{"compound": "MgRhBi", "space_group": "F-43m", "method": "r2SCAN+rVV10", "volume [Å³/atom]": 21.1}